compound & case & method & remark & result \\
\hline
α-Al$_{2}$O$_{3}$(0001) after fluorination, with 15.3 F atoms/nm² in bridge sites & surface Al atom (bonded to 2 F and 3 O, and to C of the adsorbate; 0.8 Å below the adsorbate-free surface's top heavy atom) beside reacted CH2 (turned into CH2F (with F from the slab, on Al)), coverage 0.73 per nm² & PBEsol ΔSCF on r²SCAN+rVV10 geometries & its lab check passed, but had no case like this; other products may be lower & core-level Al 2p3/2 binding-energy shift (relative to the substrate's own line) -0.12 eV \\
pristine AlN (10$\bar{1}$0) facet & surface Al atom (bonded to 3 N, and to N of the adsorbate; level with the adsorbate-free surface's top heavy atom; one of 2 alike) beside reacted HfCp(NMe2)3 (split into C9H17HfN2 (on Al and N) and C2H6N (on Al)), coverage 0.59 per nm² & PBEsol ΔSCF on r²SCAN+rVV10 geometries & its lab check passed, but had no case like this; other products may be lower & core-level Al 2p3/2 binding-energy shift (relative to the substrate's own line) 0.58 eV \\
amorphous HfO2 with 6.7 F per nm² & Al atom (bonded to 3 C, and to O of the surface) of intact adsorbed AlEt3, coverage 0.84 per nm² & PBEsol ΔSCF on r²SCAN+rVV10 geometries & not checked against measurements; one small patch, and a learned potential made the glass; the surface is metastable, as it has a lower form & core-level Al 2p3/2 binding-energy shift (relative to Al bonded to 3 C in gaseous AlEt3) -0.88 eV \\
hydroxylated hexagonal La2O3(0001), with 10.0 OH per nm² & Al atom (in C4H10AlO; bonded to O and C, and to 2 O of the surface) of the adsorbed product of the step O-H* + AlMe2(OiPr) → O-AlMe(OiPr)* + CH4, coverage 0.83 per nm² & HSE06 ΔSCF on r²SCAN+rVV10 geometries & not checked against measurements; one of several forms of this termination; the surface is metastable, as it has a lower form; the product may have lower forms; a little less sure, as it converged slowly & core-level Al 2p3/2 binding-energy shift (relative to Al bonded to O and 2 C in gaseous AlMe2(OiPr)) -2.68 eV \\